Computed values

r2SCAN+rVV10 with HSE06 band edges predicts that Zr (0001) (P6_3/mmc) on a Li2O (111) (Fm-3m) substrate (remark: this method failed a lab check: a barrier's change between two metals on one substrate) has a ΦBn of 2.35 eV and a ΦBp of 4.32 eV.
r2SCAN+rVV10 with HSE06 band edges predicts that NbN (10-10) (P-6m2) on a Cu2ZnSiS4 (010) (Pmn2_1) substrate (remark: this method failed a lab check: a barrier's change between two metals on one substrate) has a ΦBn of 2.02 eV and a ΦBp of 0.684 eV.